With r²SCAN, we obtain for Au2CuPd9 (P4/mmm) an enthalpy of formation of -0.06 eV atom⁻¹. Calculations on CaCoSnO4 (Imma) with r²SCAN+U yield an enthalpy of formation of -2.14 eV atom⁻¹. With r²SCAN, we obtain for VAg5S4Cl2 (Amm2) an enthalpy of formation of -0.54 eV atom⁻¹. With r²SCAN+U, we obtain for MnBa2O3F (P4/nmm) an enthalpy of formation of -2.95 eV atom⁻¹. Calculations on IrZnCu2O6 (R3) with r²SCAN yield an enthalpy of formation of -0.86 eV atom⁻¹. Calculations on Ac2CuCoO6 (C2/m) with r²SCAN+U yield an enthalpy of formation of -2.42 eV atom⁻¹. With r²SCAN, we obtain for TaRhIrPt (Pmmm) an enthalpy of formation of -0.71 eV atom⁻¹. Calculations on LiZnNiF6 (P42nm) with r²SCAN+U yield an enthalpy of formation of -2.41 eV atom⁻¹. With r²SCAN, we obtain for Sr8GaRh3O16 (I-42m) an enthalpy of formation of -2.31 eV atom⁻¹. With r²SCAN, we obtain for ZnAuAgMn (F-43m) an enthalpy of formation of -0.16 eV atom⁻¹. Calculations on GaY2Se (Cmcm) with r²SCAN yield an enthalpy of formation of -1.44 eV atom⁻¹. With r²SCAN+rVV10, we obtain for Bi2Cd (I4_122) an enthalpy of formation of 0.07 eV atom⁻¹. Calculations on TaCu2AgS4 (I-42m) with r²SCAN yield an enthalpy of formation of -0.62 eV atom⁻¹. With r²SCAN, we obtain for PaCoRbS3 (Cmcm) an enthalpy of formation of -1.50 eV atom⁻¹. Calculations on Ir3Rb2S6 (C2/m) with r²SCAN yield an enthalpy of formation of -0.76 eV atom⁻¹. Calculations on Al6Y5La (Immm) with r²SCAN yield an enthalpy of formation of -0.42 eV atom⁻¹. With r²SCAN+rVV10, we obtain for ScCe2Rb2S6 (C2/m) an enthalpy of formation of -2.05 eV atom⁻¹. Calculations on Nb6ZnS8 (P-3) with r²SCAN yield an enthalpy of formation of -1.15 eV atom⁻¹. Calculations on Ga2SbS4 (P4/nnc) with r²SCAN yield an enthalpy of formation of -0.66 eV atom⁻¹. Calculations on Sc4GeAs2Se (P2/m) with r²SCAN yield an enthalpy of formation of -1.51 eV atom⁻¹. With r²SCAN, we obtain for Mg2Ca7Sr2 (C2/m) an enthalpy of formation of 0.05 eV atom⁻¹. With r²SCAN, we obtain for VTa3Ge2C2 (P3m1) an enthalpy of formation of -0.52 eV atom⁻¹. With r²SCAN, we obtain for Ni8La3Sr (R3m) an enthalpy of formation of -0.17 eV atom⁻¹. Calculations on CrTlGeTe3 (P2_1/m) with r²SCAN+rVV10 yield an enthalpy of formation of -0.30 eV atom⁻¹.